Simulation summary

DFT-LDA predicts that In5GaAs4N2 (space group P1) has an E_mix (ref. In5GaAs6 and In5GaN6, both Cm) of 77.88 meV per atom.